Calculated properties

monoclinic SnWS5 (space group C2, no. 5), +1.5% shear strain between [010] and [100] by PBE (remark: doubtful: the cells may differ in a second way, such as a distortion that only some of them made, so their differences needn't come from the stated change) -> effective mass of electrons 0.60 m0
PtNi3 (space group Cmmm) by WC -> density of electronic states g(E) within roughly 0.2 eV on either side of the Fermi level 1.616 states/eV per atom, spin polarization ratio near the Fermi energy -66.89 %, maximum local spin moment 0.761 μB
trigonal NbMoN2 (space group P3m1, no. 156) by PET-OMat-S (machine-learned potential) -> bulk elastic modulus 239 GPa
monoclinic titanium orthosilicate (space group P2, no. 3), -3% uniaxial strain along [001] by HSE06 -> calculated Eg (direct) 5.821 eV